When an intermediate in the gas-phase ligand-exchange reaction TaI₅ + AlH₃ → TaHI₄ + AlH₂I (2S+1 = 1, both reactant-side and product-side bonds present) is calculated with r2SCAN-D4//ωB97X-D3(BJ) (remark: not checked against measurements), the H(298 K) − ΣH(free reactants, 298 K) is -129.5 kJ/mol.

When a complex of a Mg atom occupying a Hf lattice site and a N atom occupying an O lattice site in monoclinic hafnium dioxide (net charge +2, electron spin 1/2, host O site with 3 bonds to Hf averaging 2.08 Å, symmetry close to C1) is calculated with DD-PBE0 on HSE06 geometries, the net spin magnetization summed over all Hf sites is 0.05 electrons, the net spin magnetization summed over all Mg sites is 0.02 electrons, the net spin magnetization summed over all N sites is 0.56 electrons and the net spin magnetization summed over all O sites is 0.37 electrons.

We ran optB88-vdW on rev-vdW-DF2 geometries on an ordered monolayer of the phosphonic acid C10H6F17O3P (R-PO(OH)2 → RPO3H* + H*, R = 1H,1H,2H,2H-perfluorodecyl, H* on a surface anion) on pristine α-Al₂O₃(0001) (areal density 2.56 nm⁻², 1-molecule supercell) (remark: this kind of calculation missed its lab check; such changes were mostly too negative; protons moved, so the layer isn't quite the equation's product; includes a rearrangement of the surface) and found that its coating-induced vacuum level shift without band bending is 1.40 eV.

We ran DFT-PBEsol on the Σ9 (111)/(-1-15)[1-10] asymmetric tilt grain boundary in diamond-cubic Si (remark: not checked against measurements) and found that its specific grain boundary energy is 0.607 J/m^2.

When the electron-impact fragmentation of GaH₂Br gas into the cation GaH₂⁺ and the atomic anion Br⁻ is calculated with ωB97M-V//ωB97X-D3(BJ) (remark: not checked against measurements), the 0 K thermochemical threshold energy is 7.62 eV.

We ran ωB97X-D3(BJ) on the formation of RuHCl(CO)₄ from Ru(CO)₄ and HCl by gas-phase oxidative addition and found that its Hirshfeld charge q_Ru in reactant 1 is 0.13 e, its separation between the Cl and H atoms of the second reactant's reacting bond is 1.28 angstrom, its Mayer bond order (MBO) of the reactive Cl–H bond in the second reactant is 0.99 and its Hirshfeld charge on Cl in the second reactant is -0.13 e.

We ran RPBE//rev-vdW-DF2 on HBr on Br-covered, Si-terminated TiSi₂(111) (C54 phase, Br coverage 8.8 nm⁻²) (in-plane cell area 1.36 nm²) (remark: the same calculation in rev-vdW-DF2 missed its lab check on clean surfaces; the surface itself rearranges; an adsorbed state may be short-lived; the layer has a lower arrangement that the search missed; the search may have missed a lower arrangement of the layer; may include a further rebuilding of the surface; the layer is metastable) and found that its adsorption energy (negative values indicate binding) is 0.07 eV and its change in adsorption energy relative to the clean surface (positive = weaker binding) is 0.03 eV.

When CH₃N(C)CH₂/Mo(110) is calculated with optB88-vdW//rev-vdW-DF2 (remark: the same calculation in rev-vdW-DF2 missed its lab check), the formation energy taking CH₄(g), NH₃(g) and H₂(g) as reference states is 2.33 eV.

We ran DFT-HSE06 on polar orthorhombic (space group No. 29) HfO₂ with Y on 6.25% of cation sites, compensating V_O on 1.56% and uncompensated V_O on 1.56% of O sites (fully relaxed, single Hf₃₀Y₂O₆₂ SQS) (remark: not checked against measurements) and found that its calculated electronic band gap (counting any defect levels) is 2.34 eV.

When monolayer GaSe-type AlS on a polar monolayer of CuInP2S6 (√3×√3 on 1×1 cells, rotated by 30°, the polar layer strained to fit, the polar layer's dipole towards GaSe-type AlS, which lies on its side with the Cu) is calculated with HSE06 on r2SCAN+rVV10 geometries (remark: not checked against measurements), the calculated electronic band gap is 2.60 eV.

When the reaction H2O(g) → OH* + H* (dissociative adsorption; OH goes to the Ga atom and H to the N atom) at two bonded surface atoms (bare Ga and bare N) on clean GaN(11-20) (1.14 nm² cell) is calculated with transition-state theory on r2SCAN+rVV10 (remark: this method missed its lab check on barriers), the log10 r (r in s⁻¹ per free site), from the gas phase at 1 Torr and 700 °C is 4.9, the log10 r (r in s⁻¹ per free site), from the gas phase at 1 Torr and 900 °C is 4.5, the log10 r (r in s⁻¹ per free site), from the gas phase at 1 Torr and 1100 °C is 4.3, the log10 of the rate constant in s⁻¹ from the adsorbed state at 700 °C is 8.2, the log10 of the rate constant in s⁻¹ from the adsorbed state at 900 °C is 9.1 and the log10 of the rate constant in s⁻¹ from the adsorbed state at 1100 °C is 9.8.

We ran r2SCAN on HSE06 geometries on O at a substitutional site in cubic diamond (carbon) (charge +1, spin 1/2, about C3v symmetry, nucleus: C with 4 C at 1.53 to 1.54 Å, 3.71 Å from the atom with the most spin, mean of 3 alike) (remark: in a test radical the isotropic part was over 25% off the all-electron value) and found that its A_iso(¹³C) is 12.1 MHz and its ¹³C anisotropic hyperfine parameter b (A∥ = a + 2b) is 1.48 MHz.

We ran harmonic transition-state theory on RPBE//rev-vdW-DF2 on SiCl₂SiCl₃* → SiCl₃* + SiCl₂* on Si-terminated NiSi₂(111) (remark: further bonds break past the saddle) and found that its log10(k_1/s⁻¹), forward step, T = 200 °C is 3.4, its log10(k_1/s⁻¹), forward step, T = 300 °C is 5.0, its log10(k_1/s⁻¹), forward step, T = 400 °C is 6.2 and its 300 °C reverse rate constant per site at unit coverages, log10(k/s⁻¹) is 3.4.

When the reaction O-H* + Hf(NMe2)4 → O-Hf(NMe2)3* + HNMe2 (Hf(NMe2)4 = tetrakis(dimethylamido)hafnium) at a full inhibitor layer of trimethoxy(phenyl)silane (bound by SiPh(OMe)3 + H* → SiC8H11O2* + CH4O; 2.1 per nm²) on amorphous SiO₂ film surface with an areal OH density of 4.1/nm² (surface cell area 1.45 nm², p = 10 Pa) is calculated with transition-state theory on rev-vdW-DF2//r2SCAN+rVV10 (remark: not checked against measurements; one patch of a glass that a learned potential made; the slab has a lower form; the top may be a constrained point on the way into the layer; with estimated vibrations), the Arrhenius activation energy of the surface reaction starting from the adsorbed state at 250 °C is 0.86 eV, the base-10 logarithm of the unimolecular rate constant from the adsorbed state in s⁻¹ at 250 °C is 0.1, the log10(k_rev/s⁻¹) at 250 °C is 3.9 and the log10 of the reaction probability per surface collision at 250 °C is -12.6.

We ran RPBE + Boltzmann transport with electron-phonon scattering on rock-salt scandium monoarsenide (#225) (remark: the same calculation in r2SCAN missed its lab check) and found that its resistivity due to electron-phonon scattering at 295 K is 18.6 uOhm cm and its EMFP at 295 K (ρλ product / phonon-limited resistivity) is 24.7 nm.

When gaseous SiFI3 (name: fluorotriiodosilane) is calculated with ωB97M-V//ωB97X-D3(BJ), the I 5p character of the excess-electron orbital in the relaxed anion is 54 %, the Si 3s character of the excess-electron orbital in the relaxed anion is 28 %, the Si 3p character of the excess-electron orbital in the relaxed anion is 12 % and the rms radius of the added electron's orbital at the anion equilibrium geometry is 2.7 angstrom.

We ran r2SCAN+rVV10//rev-vdW-DF2 on the sublimation Ga2(dmap)2(Me)4(s) → Ga2(dmap)2(Me)4(g) (molecular crystal, space group P21/c, 4 formula units per primitive cell, hypothetical packing copied from the In analogue, an ordered model of a disordered crystal) (remark: the same calculation in rev-vdW-DF2 missed its lab check on differences between like compounds) and found that its electronic energy change on sublimation (no vibrational terms) is 124.3 kJ/mol and its latent heat of sublimation at 298 K, estimated by subtracting 2RT from the static energy is 119.3 kJ/mol.

We ran TASK on near-interface V_O in a Hf₀.₅Zr₀.₅O₂/SiO₂/Si(001) heterostructure (0.8 Å into the amorphous SiO2 from interface 3, the second interface of SiO2 with Hf0.5Zr0.5O2, at a site bonded to 1 Hf + 1 Si + 1 Zr) (remark: one site in one model; shallow levels aren't counted; the defect moves or rebonds away from this site) and found that its stable charge state throughout the Si band gap is 0.00 e.

When the gas-phase reaction CH3CH2OH + Si(OH)(OSiH3)3 → H2O + Si(OSiH3)3(OCH2CH3) (second reactant: a molecular model of a lone silanol; surface modeled: silica) is calculated with transition-state theory with Eckart tunneling on ωB97M-V//ωB97X-D3(BJ) (remark: not checked against measurements), the log10 P_rxn (per collision, T = 100 °C, high-pressure limit) is -18.0, the log10 P_rxn (per collision, T = 200 °C, high-pressure limit) is -15.9, the log10 P_rxn (per collision, T = 300 °C, high-pressure limit) is -14.5 and the log10 P_rxn (per collision, T = 400 °C, high-pressure limit) is -13.4.

When the reaction benzotriazole → C6H5N3* (with its ring open) on bare TiN(100) (1.16 nm² cell) is calculated with r2SCAN+rVV10 (remark: this method missed its lab check on barriers), the surface reaction barrier starting from the adsorbed state is 0.27 eV and the energy of the transition state with respect to the separated reactants is -1.38 eV.

We ran RPBE on rescaled r2SCAN geometries on an interstitial Cl atom in zirconium(III) nitride (#225) (most stable site, Cl takes a site of N and pushes that atom out, Cl next to 4 N and 6 Zr, host N displaced off the lattice sites, Cl taken from HCl with release of H2) (remark: not checked against measurements; the small cell strains the interstitial, raising its energy) and found that its dissolution energy neglecting zero-point vibrations is 7.54 eV and its zero-point-corrected dissolution energy (zero-point term from r²SCAN) is 7.56 eV.

When the reaction Si(CH3)2(OC(CF3)(CHC(CF3)(O)))* → hfac* + Si(CH3)2* on Ir(111) (hfac: hexafluoroacetylacetonate) is calculated with rev-vdW-DF2, the breaking Si-O bond distance at the TS is 2.39 angstrom, the TS imaginary mode frequency with a frozen slab (absolute value) is 104 cm⁻¹, the net QTAIM charge on the adsorbate in the transition state is 0.00 e and the zero-point vibrational energy correction to the forward reaction barrier is -0.04 eV.

When the gas-phase reaction SiH3OCH3 → SiH3O + CH3 is calculated with a collision-limit estimate on CCSD(T)//PBE0-D3(BJ) with Lindemann falloff (remark: not checked against measurements), the log10 of the upper limit to the rate constant in s⁻¹ at 300 °C in 100 Pa of N₂ is -17.5.

We ran PBEsol on r2SCAN+rVV10 geometries on a short-circuited Rh(001)/PbTiO₃(001)/Rh(001) capacitor with a tetragonal P4mm film (17 cation planes thick, ending in PbO, fcc Rh strained to fit the film, abrupt single-domain model) (remark: the same calculation in r2SCAN+rVV10 missed its lab check; includes any change in the interface's bonding) and found that its change in electron Schottky barrier height on polarization reversal (P away from minus toward the electrode) is 0.21 eV.

We ran r2SCAN + T-matrix and Boltzmann transport on Al on B's site in zinc-blende BP (F-43m) (neutral, 1e20 defects/cm³) (remark: this method missed its lab check) and found that its κ_ph at 300 K for a 20 nm phonon-boundary scattering length is 26.8 W/(m·K), its κ_ph at 300 K for a 100 nm phonon-boundary scattering length is 61.1 W/(m·K) and its κ_ph at 300 K for a 1000 nm phonon-boundary scattering length is 121 W/(m·K).

When gaseous OsO2Cl (name: chlorodioxoosmium) is calculated with CCSD(T)//ωB97X-D3(BJ) (remark: not checked against measurements), the VIE is 9.88 eV, the adiabatic IE is 9.78 eV, the vertical electron affinity (VEA) is 2.57 eV, the adiabatic electron affinity E_ea is 2.82 eV and the first VDE of the corresponding monoanion is 2.95 eV.

We ran DFT-HSE06 on a Re atom occupying a Si lattice site in beta-trisilicon tetranitride (spin-polarized, total moment 2 μB at charge state -5 and 1 μB at charge state -6) (remark: an unsure charge correction; such barriers missed their lab check, and real ones can be far lower) and found that its classical barrier for electron capture at charge state -5 (configuration-coordinate diagram) is 0.09 eV and its nonradiative electron capture barrier in the Marcus approximation, charge state -5 before capture is 0.09 eV.

When gaseous ScCl3(C2H4)⁻ (doublet, anion of: trichloro(ethylene)scandium) is calculated with ωB97X-D3(BJ), the net Hirshfeld charge on the Sc atom is 0.33 e, the lowest net atomic charge on Cl from Hirshfeld population analysis is -0.39 e, the highest net charge on an individual chlorine atom from Hirshfeld population analysis is -0.37 e, the net Hirshfeld charge on the ethylene ligand is -0.21 e, the integrated spin density on the Sc atom (Hirshfeld partitioning) is 0.36 and the lowest Hirshfeld atomic spin density among the Cl atoms is 0.01.

We ran r2SCAN+rVV10 on MoCl5 adsorbed on a full inhibitor layer of isopropanol (bound by iPrOH → C3H7O* + ½ H2; 4.0 per nm²) on clean (110) surface of tungsten (A = 1.48 nm² per cell) (remark: the inhibitors move aside, over an unknown barrier) and found that its shortest adsorbate–surface Cl–W distance (Cl of the adsorbate, W of the surface) is 2.43 angstrom, its shortest adsorbate–surface Mo–W distance (Mo of the adsorbate, W of the surface) is 2.60 angstrom, its vertical distance of the precursor's Mo above the undisturbed layer's highest heavy atom is -1.6 angstrom and its total Bader charge of the adsorbed molecule is -1.94 e.

We ran r2SCAN-D4/SMD//B3LYP-D4 on Si-N bond breaking by H2O in the water-solvated Si(OH)₃-NHCH₃ cluster model of SiCN (neat H₂O, 3 added explicit H₂O, associative route other than the lowest-lying one located) (remark: this method missed its lab check; ωB97M-V's Si-N barriers are far below those from measured etch rates) and found that its free energy of activation ΔG_act (25 °C, max. rise from reactants or any prior minimum) is 40.9 kJ/mol.

We ran CCSD(T)//ωB97X-D3(BJ) on the gas-phase electron–ZnCl(OSiH₃) collision process yielding the Zn(OSiH₃)⁺ fragment ion, a neutral Cl atom and 2 free electrons (remark: not checked against measurements) and found that its 0 K thermochemical threshold energy is 13.21 eV.

We ran transition-state theory on optB88-vdW//r2SCAN+rVV10 (no better than guessing on published processes) on the initial uptake of bis(cyclopentadienyl)dihydridomolybdenum after the inhibitor (dimethylamino)trimethylsilane (100 Pa; a full layer wherever it stays) on bare W(110) vs. amorphous Si₃N₄, NH₂ and NH densities 4.3 and 4.3 nm⁻² (partial pressure of the precursor: 10 Pa) (remark: r2SCAN+rVV10 missed its lab check on sticking probabilities; first steps on ideal surfaces, not a film's selectivity; one patch of a glass that a learned potential made; the slab has a lower form; this approach missed its lab check on selectivity; uptake on W(110) is rough) and found that its log10(R_W(110)/R_Si₃N₄) for uptake at 150 °C is 9.1, its log10(R_W(110)/R_Si₃N₄) for uptake at 250 °C is 7.4 and its log10(R_W(110)/R_Si₃N₄) for uptake at 350 °C is 6.3.